Calculated properties

DFT (r2SCAN) run on ZrCuSn (P6₃mc), neutral copper vacancy, 36 atoms/cell finished: average displacement of first-nearest-neighbor atoms away from the defect site = -0.067 Å, largest displacement of a host atom = 0.106 Å